Crystal  Symmetry  Case  Method  Remark  ΔE_sub [eV]
RbLiZnO2  C2/m  Mg substituting for Zn, 1 in 6  r²SCAN  -  -2.12
La2PtCu3Al4  C222  Hg substituting for Al (site 2 of 3), 1 in 12  r²SCAN+rVV10  -  0.59
SnSiO4  Cmmm  Ge(Si) defect, 1 in 4  r²SCAN  -  2.71
Pb4S2SeTe  R-3m  Bi(Pb) defect (next to 3 S and 3 Se), 1 in 16  LDA  doubtful: it includes the strain energy of another functional's geometry  0.92
CuZnBi  -  Se(Bi) defect in a sheet, 1 in 8  HSE  doubtful: it includes the strain energy of another functional's geometry  -0.64
In2Ga3AlSb6  P-4m2  Ge(Sb) defect (site 1 of 3), 1 in 12  rev-vdW-DF2  doubtful: it includes the strain energy of another functional's geometry  0.60
CuIn3As2Te2  P-4m2  Mn(Cu) defect, 1 in 4  r²SCAN+rVV10  doubtful  -0.30
CaLaCuSe2Te  Cmcm  Zn(Cu) defect, 1 in 6  vdW-DF3-opt1  -  0.47
Rb2VF4  I4/mmm  Ba(Rb) defect, 1 in 8  WC  doubtful: it includes the strain energy of another functional's geometry  0.78
CaTlI3  -  Pb substituting for Tl in a sheet, 1 in 6  HSE  -  1.51
H2InAsO5  P-1  Zn(In) defect, 1 in 4  HSE  -  2.88
GaAl2AsSb2  I-4m2  Si(Ga) defect, 1 in 5  HSE  doubtful: it includes the strain energy of another functional's geometry  1.83
K2HgTe2  Ibam  Bi(Te) defect, 1 in 12  LDA  doubtful: it includes the strain energy of another functional's geometry  1.73
BeGeAs2  I-42d  Te substituting for As, 1 in 20  r²SCAN  -  1.35
TaAs  I41md  Cd(Ta) defect, 1 in 18  GGA-PBEsol  -  3.38
CaC2-III  C2/m  Ge(C) defect (4-fold site), 1 in 48  GAM  doubtful: it includes the strain energy of another functional's geometry  2.46
LaFeIn5  P4/mmm  Mg(In) defect (12-fold site), 1 in 20  HSE  not the ground state; doubtful: it includes the strain energy of another functional's geometry  -0.11
KNaCd2Sb2  P-3m1  Ba(K) defect, 1 in 4  HSE  -  -0.85
Sc5HfN6  C2/m  Mo substituting for Sc (site 1 of 3), 1 in 15  GGA-PBEsol  doubtful  3.24
BaSr4InAl5  P-6m2  Ga substituting for Al (3-fold site), 1 in 20  HSE  doubtful: it includes the strain energy of another functional's geometry  -0.44
AsP  -  Sb(As) defect in a sheet, 1 in 16  GGA-PBEsol  -  0.23
CaCdI4  C2/m  Te(I) defect (next to 1 Ca and 2 Cd), 1 in 24  PET-OMat-S+D3(BJ) (machine-learned potential)  -  1.92
Pt3Al  Pm-3m  Ga substituting for Al, 1 in 8  MACE-MPA-0 (machine-learned potential)  -  1.01
Ir2Si  #62  substitutional Bi on the Ir site (site 1 of 2), 1 in every 16 substituted  PET-OMAD-S (machine-learned potential)  -  3.00
SnSi3C2Ge2  P3m1  Al substituting for Si (next to 3 C and 1 Ge), 1 in 12  AM05  doubtful: it includes the strain energy of another functional's geometry  -1.21
W3Se2Te4  P-6m2  I substituting for Se, 1 in 8  LDA  doubtful: it includes the strain energy of another functional's geometry  1.38
In5Ga2As3Sb4  Cm  Zn(Ga) defect (next to 1 As and 3 Sb), 1 in 6  GGA-PBEsol  doubtful  0.38
Sc3GaO6  R-3  Sn(Ga) defect (site 1 of 2), 1 in 4  r²SCAN+rVV10  -  3.73
Ga2B5N6As  Cm  Cd(Ga) defect (3-fold site), 1 in 6  PET-OMat-S (machine-learned potential)  -  2.68
PtSTe  Pm  Se(S) defect (site 3 of 4), 1 in 16  rVV10  -  0.08
Y4AsSe3  Pm-3m  Lu(Y) defect (next to 2 As and 4 Se), 1 in 16  OFR2  doubtful: it includes the strain energy of another functional's geometry  0.41
La3HfBi5  P63/mcm  Sr(La) defect, 1 in 12  vdW-DF  doubtful: it includes the strain energy of another functional's geometry  0.11